DFT results

orthorhombic GeSnC (Imma) was studied in DFT (r2SCAN), where its atomic volume equals 20 Å^3/atom. CoNi3Cu2 (P-3m1) was studied in DFT (r2SCAN), where its formation energy from the elements equals 0.0 eV/atom.